Computed values

ordered Ni$_3$Si$_{0.5}$Ge$_{0.5}$ in R-3m, 2 + 2 superlattice by SCAN+rVV10 (remark: doubtful: it includes the strain energy of another functional's geometry) => formation energy -0.4 eV per atom
TiCoSi in Pnma by r2SCAN meta-GGA => formation energy -0.8 eV per atom
Zr3SiB in Cmcm by PET-OMat-S (machine-learned potential) => bulk modulus 128 GPa
Y$_2$InGaC$_2$O$_2$ in P3m1, 1 + 1 superlattice by DFT (PBEsol) => hole mass (harmonic mean over directions) 0.559 m_e, shear modulus (Hill average) 79.24 GPa, Young's modulus (Hill average) 201.0 GPa, highest zone-centre vibration of the computed cell 612.7 cm⁻¹, Poisson's ratio (Hill average) 0.269, longitudinal speed of sound in a polycrystal 6.448 km/s